At the DFT (PBEsol) level, a gallium atom occupying a tin lattice site (Ga_Sn) in SnGe₂O₆ (space group C2/c) (1 out of 4) shows a substitution energy E_sub of 1.69 eV.
At the DFT (PBE) level, a barium atom occupying a cesium lattice site (Ba_Cs) in perovskite cesium cadmium fluoride (1 out of 8) shows a substitution energy E_sub of -1.41 eV.
According to DFT (PBE), an oxygen atom occupying a nitrogen lattice site (O_N) (next to 1 Ge and 3 Zn) in zinc germanium nitride (space group P3m1) (1 out of 18) has a substitution energy E_sub of -2.68 eV.
According to r2SCAN+rVV10, a phosphorus atom occupying a tellurium lattice site (P_Te) (site 5 of 7) in Mo₃WSeTe₇ (space group P3m1) (1 out of 28) has a substitution energy E_sub of 0.34 eV.
According to DFT (PBE), an aluminum atom occupying a germanium lattice site (Al_Ge) in Mn₃Ge (space group P6₃/mmc) (1 out of 6) (remark: doubtful) has a substitution energy E_sub of 0.12 eV.
At the DFT (PBE) level, an arsenic atom occupying a germanium lattice site (As_Ge) (site 4 of 4) in Si₃Ge₂Sn (space group P3m1) (1 out of 12) (remark: doubtful: it includes the strain energy of another functional's geometry) shows a substitution energy E_sub of 0.50 eV.
At the SevenNet-0 (machine-learned potential) level, S substituting for N (site 3 of 3) in Zr6CN3 (space group R3) (1 in 9) shows a substitution energy E_sub of 0.60 eV.
According to RPBE, a sulfur atom occupying a nitrogen lattice site (S_N) (next to 2 Al and 4 Ga) in GaAl₂N₃ (space group I4/mmm) (1 out of 15) (remark: doubtful: it includes the strain energy of another functional's geometry) has a substitution energy E_sub of 3.24 eV.